{"formula": "bare α-Al2O3(0001)", "case": "surface Al atom (bonded to 2 O, and to 2 F of the adsorbate; 0.9 Å above the adsorbate-free surface's top heavy atom) beside the adsorbed product of the step MoF6 → MoF5* + F*, coverage 0.73 per nm²", "xc": "PBEsol ΔSCF on r²SCAN+rVV10 geometries", "remark": "its lab check passed, but had no case like this; the product may have lower forms", "Al 2p3/2 CLS relative to the substrate component [eV]": 0.20}
{"formula": "clean RuAl(110) slab", "case": "surface Al atom (bonded to 6 Ru and 3 Al, and to C of the adsorbate; level with the adsorbate-free surface's top heavy atom) beside reacted CF (split into C (on Al and Ru) and F (on Al and Ru)), surface coverage 1.00 nm⁻²", "xc": "r²SCAN ΔSCF on r²SCAN+rVV10 geometries", "remark": "its lab check passed, but had no case like this; other products may be lower", "Al 2p3/2 CLS relative to the substrate component [eV]": 0.53, "initial-state part of BE(Al 2p3/2) − BE(substrate Al 2p3/2) [eV]": 0.70, "final-state contribution to the Al 2p3/2 core-level shift relative to the substrate peak [eV]": -0.17}
{"formula": "bare NiAl(110)", "case": "Al atom (bonded to H and N, and to 2 Ni of the surface) of intact adsorbed AlH3(NMe3), coverage 1.08 per nm²", "xc": "PBEsol ΔSCF on r²SCAN+rVV10 geometries", "remark": "not checked against measurements", "core-level Al 2p3/2 binding-energy shift (relative to Al bonded to 3 H and N in gaseous AlH3(NMe3), after adding the adsorbate-free surface's work function) [eV]": -0.44}